DFT results

orthorhombic ZrHfCN [Pmn2_1] by HSE -> theoretical band gap 0.00 eV
tetragonal Al2CuLiS4 [I-4] by evGW@r²SCAN -> theoretical band gap 3.96 eV
tetragonal Sn2Ga2SrBa [P4mm] by r²SCAN+SOC -> E_f -0.43 eV atom⁻¹
tetragonal CrBa2O4 [I4/mmm] by GGA-PBEsol -> cell parameter a 3.889 Å, unit-cell parameter c 13.17 Å, density 6.512 g/cm^3, avg. NN distance r_NN 2.160 Å
Mn2SnS4 [Cmmm] by HSE -> lowest ω_opt(Γ) (< 0 if imaginary) 73.54 cm^-1
ZrSc5C3 [Cm] by PET-OMat-S (machine-learned potential) -> S-wave velocity of the polycrystalline material 3.535 km s⁻¹, Debye temperature from elastic wave velocities 448.9 K
Zr4AgZn3 [P4/mmm] by GGA-PBEsol -> stiffness matrix element C33 137.8 GPa, stiffness matrix element C44 64.27 GPa, VRH Poisson's ratio 0.360, isotropic aggregate V_P 4.683 km s⁻¹, S-wave velocity of the polycrystalline material 2.192 km s⁻¹, Debye temperature from elastic wave velocities 279.0 K
monoclinic CaPN [P2_1/m] by GGA-PBEsol -> E_f -0.94 eV atom⁻¹
trigonal Pd2SrBaP2 [P-3m1] by r²SCAN -> volume 23.2 Å³ per atom
rhombohedral LaNa2RbI6 [R3] by r²SCAN (remark: doubtful) -> reciprocal of the direction-averaged inverse hole effective mass 3.888 m_0
orthorhombic GeCl2 (germanium dichloride) [Pnma] by HSE06+D3 -> theoretical band gap 2.38 eV
tetragonal AlRuTa [I4mm] by HSE (remark: doubtful: it includes the strain energy of another functional's geometry) -> E_f -0.60 eV atom⁻¹
rhombohedral Sn2HfS6 [R-3] by PET-OMat-S+D3(BJ) (machine-learned potential) -> Hill shear modulus 23.52 GPa, VRH-averaged elastic modulus E 59.24 GPa, stiffness matrix element C11 122.5 GPa, stiffness matrix element C12 38.15 GPa, stiffness matrix element C13 15.44 GPa, stiffness matrix element C33 42.88 GPa
Au2HgSiTe4 [I-42m] by MACE-MPA-0 (machine-learned potential) -> Hill shear modulus 10.45 GPa, VRH-averaged elastic modulus E 28.93 GPa, stiffness matrix element C11 51.40 GPa, stiffness matrix element C12 39.84 GPa, stiffness matrix element C13 36.81 GPa, stiffness matrix element C33 47.38 GPa
tetragonal VGeO4 [I-4], [001] axis strained uniaxially by -2% by HSE -> volume 18.3 Å³ per atom
monoclinic Pt2P3N [P2_1] by MACE-MPA-0 (machine-learned potential) -> lowest ω_opt(Γ) (< 0 if imaginary) 91.64 cm^-1